Calculated properties

IrGe2 [C2/m] | DFT-r2SCAN | R at λ = 450 nm 49 % | R at λ = 550 nm 46 % | R at λ = 633 nm 46 % | R at λ = 650 nm 45 %
Co3Mn [I4/mmm] | DFT-r2SCAN | R at λ = 450 nm 53 % | R at λ = 550 nm 58 % | R at λ = 633 nm 60 % | R at λ = 650 nm 60 %
Al5Ag4 [Cm] | DFT-r2SCAN | R at λ = 450 nm 76 % | R at λ = 550 nm 76 % | R at λ = 633 nm 76 % | R at λ = 650 nm 76 %
GaAu2Sr [Pnma] | DFT-r2SCAN | R at λ = 450 nm 56 % | R at λ = 550 nm 55 % | R at λ = 633 nm 57 % | R at λ = 650 nm 58 %
GaMo2Nb6 [P-3m1] | DFT-r2SCAN | R at λ = 450 nm 54 % | R at λ = 550 nm 59 % | R at λ = 633 nm 64 % | R at λ = 650 nm 65 %
Hf6C3ON2 [C2/m] | DFT-r2SCAN | R at λ = 450 nm 23 % | R at λ = 550 nm 57 % | R at λ = 633 nm 69 % | R at λ = 650 nm 71 %
Sc2Ga2Te [R-3m] | DFT-r2SCAN | R at λ = 450 nm 43 % | R at λ = 550 nm 52 % | R at λ = 633 nm 48 % | R at λ = 650 nm 48 %
Pt4Y3Ge2 [C2/m] | DFT-r2SCAN | R at λ = 450 nm 43 % | R at λ = 550 nm 41 % | R at λ = 633 nm 53 % | R at λ = 650 nm 55 %
Au2Ti6ON [Fm-3m] | DFT-r2SCAN | R at λ = 450 nm 48 % | R at λ = 550 nm 56 % | R at λ = 633 nm 54 % | R at λ = 650 nm 54 %
BiIn2Pd8 [P4/mmm] | DFT-r2SCAN | R at λ = 450 nm 59 % | R at λ = 550 nm 66 % | R at λ = 633 nm 67 % | R at λ = 650 nm 67 %
Al3UC3 [P63/mmc] | DFT-r2SCAN | R at λ = 450 nm 33 % | R at λ = 550 nm 38 % | R at λ = 633 nm 34 % | R at λ = 650 nm 33 %
In3Fe2Zr3 [P-62m] | DFT-r2SCAN | R at λ = 450 nm 50 % | R at λ = 550 nm 50 % | R at λ = 633 nm 53 % | R at λ = 650 nm 53 %
ZnRu3 [P-6m2] | DFT-r2SCAN | R at λ = 450 nm 67 % | R at λ = 550 nm 73 % | R at λ = 633 nm 73 % | R at λ = 650 nm 72 %
Au2LaCa [Amm2] | DFT-r2SCAN | R at λ = 450 nm 37 % | R at λ = 550 nm 52 % | R at λ = 633 nm 63 % | R at λ = 650 nm 64 %
Rh2CaB2 [Fddd] | DFT-r2SCAN | R at λ = 450 nm 48 % | R at λ = 550 nm 52 % | R at λ = 633 nm 47 % | R at λ = 650 nm 46 %
Rh2KSbP [I4mm] | DFT-r2SCAN | R at λ = 450 nm 44 % | R at λ = 550 nm 45 % | R at λ = 633 nm 35 % | R at λ = 650 nm 34 %
InZrY2 [P4/mmm] | DFT-r2SCAN | R at λ = 450 nm 50 % | R at λ = 550 nm 50 % | R at λ = 633 nm 47 % | R at λ = 650 nm 46 %
AlAgTi2 [P4/mmm] | DFT-r2SCAN | R at λ = 450 nm 49 % | R at λ = 550 nm 48 % | R at λ = 633 nm 50 % | R at λ = 650 nm 50 %
PbTl2S2 [P-3m1] | r²SCAN+rVV10 | R at λ = 450 nm 46 % | R at λ = 550 nm 42 % | R at λ = 633 nm 42 % | R at λ = 650 nm 41 %
BaNi2Si2 [Cmcm] | DFT-r2SCAN | R at λ = 450 nm 42 % | R at λ = 550 nm 46 % | R at λ = 633 nm 49 % | R at λ = 650 nm 49 %
Zn3Pt2RhY3 [P-62m] | DFT-r2SCAN | R at λ = 450 nm 49 % | R at λ = 550 nm 47 % | R at λ = 633 nm 62 % | R at λ = 650 nm 64 %
Pt6ZrSc [P4/mmm] | DFT-r2SCAN | R at λ = 450 nm 62 % | R at λ = 550 nm 55 % | R at λ = 633 nm 60 % | R at λ = 650 nm 59 %
Sn2GaZn2Ag7 [Cmmm] | DFT-r2SCAN | R at λ = 450 nm 67 % | R at λ = 550 nm 76 % | R at λ = 633 nm 79 % | R at λ = 650 nm 79 %
LiPaNi4 [F-43m] | DFT-r2SCAN | R at λ = 450 nm 58 % | R at λ = 550 nm 54 % | R at λ = 633 nm 56 % | R at λ = 650 nm 57 %